formula; system; functional; remark; result
the first transition state in the aqueous cleavage of the Si-O bond of Si(OH)2-O in the ring Si(OH)2O(Si(OH)2O)2 (a cluster model of strained SiO2) by OH⁻; "3 further explicit waters, etchant at 1 mol/L, associative path; at this point: Si-O forms and 2 H transfers"; ωB97M-V/SMD//B3LYP-D4; -; "Si-O Wiberg bond order (bond to the leaving group) 0.56; intrinsic atomic orbital charge on the central Si 1.87 e; intrinsic atomic orbital charge on the leaving O -1.04 e; Si-O Wiberg bond order (forming bond) 0.44"
Mo2N(001) slab (β phase, Mo/N termination) with MoCl2 adsorbed; -; optB88-vdW//rev-vdW-DF2; the same calculation in rev-vdW-DF2 missed its lab check; formation energy (against Mo(s), HCl(g) and H2(g)) -2.85 eV
splitting of a free NH2I molecule into neutral NHI and H fragments; -; CCSD(T)//ωB97X-D3(BJ); not checked against measurements; bond dissociation energy at 0 K 4.01 eV
rutile-phase TiO2 with 1 substitutional Sn on the Ti sublattice per 8-formula-unit supercell; (001) film at +2% biaxial strain, space group P1, the ideal rutile cell's axes a ≤ b, single domain at 0 K and fixed strain; r2SCAN+rVV10 with PBEsol's Born charges and ε∞; "this method missed its lab check; functionals disagree on whether it's polar; the cell is polar, so this may be a frozen ferroelectric's response; undoped rutile TiO2 comes out much too soft"; "lowest principal static permittivity 134; middle principal static permittivity 208; highest principal static permittivity 378"